| Compound | Case | Functional | Remark | Ground-state Bader charge of Hf [e] |
|---|---|---|---|---|
| fluorinated monoclinic HfO2(-111), with 18.3 F per nm² | surface Hf atom (bonded to 3 O, 4 F and H; 2.2 Å below the adsorbate-free surface's top heavy atom) beside intact adsorbed ZnEt2, coverage 0.76 per nm² | r2SCAN on r2SCAN+rVV10 geometries | the surface is metastable, as it has a lower form; a bond of the surface opens | 2.68 |